Computed values

1. gaseous VF5, name: vanadium pentafluoride: binary-encounter-Bethe (BEB) theory on G0W0 levels//ωB97X-D3(BJ) (remark: not checked against measurements) total electron impact ionisation cross-section at 500 eV 5.72 Å², total electron impact ionisation cross-section at 1000 eV 3.68 Å²